A free-standing 2D crystal of Ga2CrS4 [P-3m1] (1 layer thick) was studied in r²SCAN+rVV10 (remark: doubtful), where its WF equals 3.68 eV.